Calculated properties

β-Si3N4(0001) with 6.0 NH2/nm² and 6.0 NH/nm², band of the Si-N stretch of NH2 bonded to Si (mixed with the motion of the slab's own bonds; one mode per cell) at the reacting site after the step N-H* + SiMe2(NMe2)2 → N-SiMe(NMe2)2* + CH4, cell area 1.5 nm² by rev-vdW-DF2 (remark: not checked against measurements; the product may have lower forms) => infrared intensity (per cell, field normal to the surface) 9.8 km/mol
periodic bulk crystal of ScF3 (space group Pm-3m), etch reaction ScF3(s) + CH3OH(g) → ScF2(OCH3)(g) + HF(g) by ωB97M-V//r2SCAN+rVV10 (remark: only r2SCAN+rVV10 has a lab check's verdict) => overall reaction energy per atom removed 4.27 eV
(110) face of Mo carrying half a monolayer of O adatoms in threefold hollows with 2×1 periodicity, following adsorptive uptake of 7.2 F per nm², reaction F(g) → F(surface), 1.12 nm² surface cell by r2SCAN+rVV10 (remark: this method missed its lab check; a rebuilt layer, which a real surface needn't reach) => mean reaction energy (from zero up to this coverage) -4.90 eV
polar o-phase (Pca21) HfO2 (010) film with 6 layers of metal ions and vacuum on both sides, polar axis along c, 1 H2O adsorbed on each surface per 26 Å² cell by r2SCAN+rVV10 (remark: not checked against measurements; sensitive to the arrangement of H; the k-mesh can miss a band edge) => electron affinity (from the bulk band edge, mean of both faces) 1.96 eV
HfZrO4 (space group Pc), interstitial N, an ordered alloy, in its lowest form at each charge by HSE06 (remark: the same atoms are lower as another defect; not checked against measurements) => transition level above valence band (-1/-3) 3.51 eV, pressure coefficient of the transition level's height above the valence band (-1/-3) 23 meV/GPa, pressure coefficient of the transition level's depth below the conduction band (-1/-3) -12 meV/GPa
interstitial O in a stack of a-HfO2 between W(110) electrodes, O-enriched by 6.2 per nm², 8.5 Å from the outermost electrode plane at interface 1, in a-HfO2, 8.8×10¹³ cm⁻² by r2SCAN (remark: one site in one model) => charge state at the electrode's Fermi level -2 e, number of Bader electrons that the electrode gains from the defect -0.77, Bader charge of the O atom -1.34 e, length of the O atom's shortest bond, to Hf 2.07 Å
MoO2F2 + SiH3 → MoO2F + SiH3F (abstraction, gas phase) by transition-state theory with Eckart tunneling on ωB97M-V//ωB97X-D3(BJ) (remark: not checked against measurements; a far lower saddle may exist; overstated, as the saddle lies below the reactants) => log10 of the rate constant in cm³ molecule⁻¹ s⁻¹ (100 °C, high-pressure limit) -12.4, log10 of the rate constant in cm³ molecule⁻¹ s⁻¹ (200 °C, high-pressure limit) -12.6, log10 of the rate constant in cm³ molecule⁻¹ s⁻¹ (300 °C, high-pressure limit) -12.8, log10 of the rate constant in cm³ molecule⁻¹ s⁻¹ (400 °C, high-pressure limit) -12.8
polar orthorhombic (Pca21) ZrO2 with Zn on 3.12% of the cation sites and W on 3.12% of the cation sites, σ = 0, single SQS configuration, Zr30ZnWO64 by HSE06 (remark: not checked against measurements) => calculated band gap (counting any defect levels) 4.08 eV
polar orthorhombic (Pca21) Hf0.5Zr0.5O2 with Y on 6.25% of the cation sites and compensating vacancies on 1.56% of the O sites, (001) film with ε_xx = ε_yy = +1% in the film plane, one Hf15Zr15Y2O63 SQS supercell, homogeneous reversal, former spacer layers carrying the polarization afterwards and former polar layers acting as spacers by HSE06 on r2SCAN+rVV10 geometries => calculated band gap (at the transition state) 4.94 eV
OsSi (space group Pm-3m) by r2SCAN + Boltzmann transport (remark: this method missed its lab check) => electron mean free path at 295 K, as ρλ over the phonon-limited resistivity 35.7 nm, current-weighted electron mean free path at 295 K 41.0 nm
C_Ta defect 1.2 Å beneath the Si-terminated (10-12) surface of TaSi2, optimized geometry has C off its nominal site by rev-vdW-DF2 (remark: this method missed its lab check on pure metals; metastable, as the impurity lies lower away from the site; reference state: a host atom moved far off its site; reference state: metastable, as the impurity lies lower away from the site) => segregation energy (from the like site 4.2 Å deep, negative if this site is favored) -1.76 eV
ZrO2-on-SiO2 dielectric stack on the (001) surface of silicon, mean line of the regular Si atoms inside the amorphous SiO2 on the channel's lower face in a stack by r2SCAN ΔSCF on HSE06 geometries (remark: one small model of the interface; includes this model's interface dipole) => core-level Si 2p binding energy (from the valence band maximum of Si, calibrated to one measured line) 103.27 eV